| Crystal | Symmetry | System | Method | Remark | Result |
|---|---|---|---|---|---|
| formation of BN(C(CH3)(NCH(CH3)2))(CH(CH3)2)* and H* from BHN(C(CH3)(NCH(CH3)2))(CH(CH3)2)* on the (0001) surface of cobalt | - | - | harmonic transition-state theory on r2SCAN+rVV10//rev-vdW-DF2 | the same calculation in rev-vdW-DF2 missed its lab check on barriers; its magnetic state may differ from rev-vdW-DF2's | log10 of the forward rate constant in s⁻¹ (200 °C) 6.0; log10 of the forward rate constant in s⁻¹ (300 °C) 7.1; log10 of the forward rate constant in s⁻¹ (400 °C) 7.9; log10 of the backward rate constant in s⁻¹ (300 °C, per site at unit coverages) 4.2 |
| gas-phase dissociative ionization e⁻ + MeCN → CMe⁺ + N + 2 e⁻ | - | parent molecule: acetonitrile | B2GP-PLYP-D3(BJ)//ωB97X-D3(BJ) | this method's mean absolute error is over its lab check's limit | thermochemical threshold energy at 0 K 17.74 eV |
| otherwise Cl-passivated Si(001)-(2 × 1) surface | - | reaction CH3* + H* → CH4(g) (recombinative desorption) at the two atoms of one dimer (Ge-CH3 and Ge-H), slab area 2.36 nm² per cell | HSE06-D3(BJ)//r2SCAN+rVV10 | r2SCAN+rVV10 missed its lab check on barriers | activation barrier 2.46 eV; reverse barrier (from the adsorbed products) 1.43 eV |
| bare (110) face of copper | - | reaction Hf(NMe2)4 → Hf(NMe2)3* + NMe2* (Hf(NMe2)4 = tetrakis(dimethylamido)hafnium) at a full inhibitor layer of butanethiol (bound by BuSH → C4H9S* + ½ H2; 5.6 per nm²), less one molecule per cell,, in-plane cell area 1.08 nm², pressure of the gas 10 Pa | transition-state theory on rev-vdW-DF2//r2SCAN+rVV10 | not checked against measurements; a surface atom is drawn up, over an unknown barrier; from a constrained structure, not a true saddle; the final products' energy is unknown; the inhibitors move aside, over an unknown barrier; with estimated vibrations | log10 of the net rate per site in s⁻¹, ignoring competing reactions (150 °C) -42.6; log10 of the net rate per site in s⁻¹, ignoring competing reactions (250 °C) -35.5; log10 of the net rate per site in s⁻¹, ignoring competing reactions (350 °C) -30.7 |
| hydroxylated rutile SnO2(110), with 4.7 terminal OH and 4.7 bridging OH per nm² | - | band of the bend of OH bonded to Sn (6 modes per cell), 1.3 nm² cell | PBEsol | such values missed their lab check in r2SCAN+rVV10 | harmonic wavenumber (intensity-weighted mean) 921 cm-1 |
| the reactant complex of the gas-phase abstraction WCl5 + CH3 → WCl4 + CH3Cl | - | triplet | PBE0-D3(BJ)//ωB97X-D3(BJ) | not checked against measurements; strong spin-orbit coupling is left out | enthalpy at 298 K relative to the separated reactants -20.8 kJ/mol |
| low-density amorphous InGaZnO4 (5.24 g/cm³) | - | O atom (bonded to 2 In, 1 Ga and 1 Zn at 1.93 to 2.27 Å), defect-free, melt-quenched sample 2 | LAK on r2SCAN geometries | such values missed their lab check; a learned potential made the glass | quadrupole coupling C_Q of ¹⁷O 2.60 MHz |
| amorphous Ga-Zn mixed oxide with a molar Ga-to-Zn ratio of 1:5 | - | Zn atom (bonded to 4 O; to 3 O without the defect; 3.63 Å from the defect) at an O vacancy (charge +2; the missing O was bonded to 4 Zn; nearest metals Zn at 2.4 Å, Zn at 2.5 Å, Zn at 2.5 Å, Zn at 2.7 Å and Zn at 3.6 Å) | HSE06 on r2SCAN geometries | such values missed their lab check; a learned potential made the glass | quadrupole coupling C_Q of ⁶⁷Zn 29.2 MHz |
| RuCpEt(CO)2 adsorbed on amorphous SiO2 with 4.1 Si-CH3 per nm² | - | not dissociated, surface concentration 0.69E14 cm-2 | r2SCAN+rVV10 | one small patch, and a learned potential made the glass | net Bader charge on the adsorbate 0.01 e; vacuum level shift on adsorption 0.22 eV |
| Ru(0001) with adsorbed SiCl4 | - | - | optB88-vdW//rev-vdW-DF2 | the same calculation in rev-vdW-DF2 missed its lab check on binding energies | harmonic free energy of adsorption at 10 Pa (200 °C) 0.56 eV; harmonic free energy of adsorption at 10 Pa (300 °C) 0.79 eV; harmonic free energy of adsorption at 10 Pa (400 °C) 1.02 eV |
| baddeleyite-type (P21/c) ZrO2 with Y substituting 6.25% of the cations, dopant-compensating vacancies on 1.56% of the O sites and additional uncompensated vacancies on 1.56% of the O sites | - | fully relaxed Zr30Y2O62 supercell, one special quasi-random structure | HSE06 | not checked against measurements | shortest edge of the pseudocubic cell 5.180 Å; middle edge of the pseudocubic cell 5.198 Å; longest edge of the pseudocubic cell 5.341 Å |
| SiO2/Si(111) | - | interstitial H (charge -1; 0.6 Å into the amorphous SiO2 from the interface; nearest its centre are H at 0.0 Å, Si at 1.5 Å and O at 2.3 Å) in a stack | PBEsol on HSE06 geometries | atoms' shifts narrowly missed their lab check; one small model of the interface | initial-state Si 2p binding-energy shift caused by the defect (one atom 3.5 Å from the defect's centre, the lower in value of 2 sorts there) -0.46 eV; initial-state Si 2p binding-energy shift caused by the defect (one atom 3.5 Å from the defect's centre, the higher in value of 2 sorts there) -0.36 eV; initial-state O 1s binding-energy shift caused by the defect (one atom 3.6 Å from the defect's centre) -0.30 eV; initial-state Si 2p binding-energy shift caused by the defect (one atom 3.7 Å from the defect's centre) -0.32 eV |
| tetragonal (P42/nmc) phase of Hf0.5Zr0.5O2 doped with Y on 6.25% of cation sites, with 1.56% of the O sites vacant for charge compensation | - | in-plane cell vectors of the polar phase's (001) plane scaled by -2% biaxial strain, own orientation of lowest energy, one special quasi-random Hf15Zr15Y2O63 cell | HSE06 on r2SCAN+rVV10 geometries | not checked against measurements | calculated band gap (counting any defect levels) 5.69 eV |
| wurtzite AlN | P63mc | N on Al's site, charge 0 | r2SCAN | - | Bader charge of N (one atom 0.0 Å from the defect's centre) -0.21 e; Bader charge of N (one atom 1.5 Å from the defect's centre) -1.55 e; Bader charge of N (mean over 2 atoms 1.6 Å from the defect's centre) -1.57 e; Bader charge of Al (one atom 2.3 Å from the defect's centre) 2.40 e; Bader charge of Al (one atom 2.4 Å from the defect's centre) 2.40 e; Bader charge of Al (mean over 2 atoms 2.7 Å from the defect's centre) 2.39 e |
| hydroxylated m-ZrO2(-111) surface (4.5 bridging OH/nm²) | - | reaction Hf(NMe2)4 → Hf(NMe2)3* + NMe2* (Hf(NMe2)4 = tetrakis(dimethylamido)hafnium), in-plane cell area 1.33 nm², pressure of the gas 10 Pa | transition-state theory on r2SCAN+rVV10 | this method missed its lab check on sticking probabilities; includes a rearrangement of the surface; the product can fall back, so it assumes a further step that takes 1 s; with estimated vibrations | log10 of the net rate per site in s⁻¹, ignoring competing reactions (150 °C) -4.9; log10 of the net rate per site in s⁻¹, ignoring competing reactions (250 °C) -3.9; log10 of the net rate per site in s⁻¹, ignoring competing reactions (350 °C) -3.3; log10 of the net rate per site in s⁻¹, ignoring competing reactions (450 °C) -4.2 |
| gaseous YCl3(AsH3)⁻ | - | doublet, anion of: (arsine)trichloroyttrium | ωB97X-D3(BJ) | - | largest Cl-Y-Cl angle 118 degrees |